First-principles data

Within GGA-PBEsol, a (100) film of Fe2RhAu (about 8 Å thick ({110} on the underlying tetragonal axes), with Ag for the outermost Au) is found to have a nearest-neighbor distance averaged over all atoms of 2.559 Å, a thickness d from the bottommost to the topmost atom of 6.121 Å and a dNN between a substituted site and the rest of the film of 2.718 Å.
Within MACE-MPA-0 (machine-learned potential), the (110) face of Ti3Fe2Pd in P4/mmm, No. 123 (10.1 Å thick layer) is found to have a γ_surf of 2.0 J m-2.
Within r²SCAN, the (010) face of Sr3Cu2O5 in Immm, No. 71 (3.9 Å thick layer) is found to have an ionization energy of 3.6 eV.
The (11-20) face of SrHOI in P63mc, No. 186 (6.3 Å thick layer) was studied in r²SCAN, where its γ_surf equals 0.3 J m-2.